{"compound": "DyPS4", "space_group": "I41/acd, tetragonal", "method": "r²SCAN", "√⟨u²⟩ per Cartesian component for Dy at 298 K [Å]": 0.098, "√⟨u²⟩ per Cartesian component for P at 298 K [Å]": 0.091, "√⟨u²⟩ per Cartesian component for S at 298 K [Å]": 0.110}
{"compound": "BaB2Se4", "space_group": "Cc, monoclinic", "method": "r²SCAN+rVV10", "remark": "without LO-TO splitting", "highest optical phonon frequency at Γ [1/cm]": 787}
{"compound": "Na3BaSr2Sb3", "space_group": "Amm2", "system": "at 300 K", "method": "r²SCAN+rVV10", "median phonon MFP for thermal transport [nm]": 26, "median speed of heat-carrying phonons [km/s]": 2.0, "median lifetime of heat-carrying phonons [ps]": 13}
{"compound": "InPO4", "space_group": "I41/amd, tetragonal", "system": "temperature: 300 K", "method": "r²SCAN", "median phonon MFP for thermal transport [nm]": 22, "median speed of heat-carrying phonons [km/s]": 3.4, "median lifetime of heat-carrying phonons [ps]": 5.1}
{"compound": "SrNiCoF6", "space_group": "P-31c", "method": "r²SCAN+U", "average on-site force constant of Sr [N/m]": 123, "average on-site force constant of Ni [N/m]": 243, "average on-site force constant of Co [N/m]": 216, "average on-site force constant of F [N/m]": 104}
{"compound": "Ti3NiZnMgO9", "space_group": "P3, trigonal", "method": "r²SCAN+U", "rms displacement of Ti along c at 298 K [Å]": 0.063, "root mean square atomic displacement (Ti, ⊥ c, 298 K) [Å]": 0.062, "rms displacement of O along c at 298 K [Å]": 0.074, "root mean square atomic displacement (O, ⊥ c, 298 K) [Å]": 0.070}
{"compound": "W2Zn2SrBa3O12", "space_group": "R3m, rhombohedral", "method": "r²SCAN", "largest ωLO among the polar modes [1/cm]": 828}
{"compound": "MgZnGeO4", "space_group": "P4122", "method": "r²SCAN", "constant-volume specific heat (Cv, 298 K) [kJ/(kg K)]": 0.569}
{"compound": "ZnBa2S3", "space_group": "Pnma, orthorhombic", "system": "hole transport", "method": "HSE06+SOC", "600 K Seebeck coefficient when doped to 1e+18 carriers per cubic centimeter [μV K⁻¹]": 644, "600 K Seebeck coefficient when doped to 1e+19 carriers per cubic centimeter [μV K⁻¹]": 446, "600 K Seebeck coefficient when doped to 1e+20 carriers per cubic centimeter [μV K⁻¹]": 255, "600 K Seebeck coefficient when doped to 1e+21 carriers per cubic centimeter [μV K⁻¹]": 91}
{"compound": "ZnWN2", "space_group": "P63mc", "system": "at 300 K", "method": "r²SCAN", "median group velocity vg of the heat carriers in the most thermally resistive direction [km/s]": 3.3, "median relaxation time of heat-carrying phonons along the lowest-κ direction [ps]": 26}
{"compound": "GaPdAgO4", "space_group": "Imma, orthorhombic", "method": "r²SCAN", "conduction-band Fröhlich electron–phonon coupling constant": 0.446, "electron polaron binding energy [meV]": 23, "conduction-band polaron mass [mₑ]": 0.54, "hole Fröhlich coupling constant": 0.938, "hole-polaron binding energy Eb [meV]": 48, "effective mass of the hole polaron [mₑ]": 2.7}
{"compound": "RuTe2O6", "space_group": "P21/c, monoclinic", "system": "temperature: 300 K", "method": "r²SCAN", "lattice heat conductivity [W m⁻¹ K⁻¹]": 4.7, "κL (isotopically pure) [W m⁻¹ K⁻¹]": 4.8, "κL at 100 nm grain size [W m⁻¹ K⁻¹]": 3.1, "thermal diffusivity of the lattice [mm²/s]": 2.4, "CV per unit volume [MJ/(m³ K)]": 1.93, "Cv-weighted anharmonic phonon linewidth as % of frequency": 1.6}